Simulation summary

Calculations on HfZr5N6 in P-6m2, #187 with MACE-MPA-0 (machine-learned potential) yield a bulk elastic modulus of 235 GPa.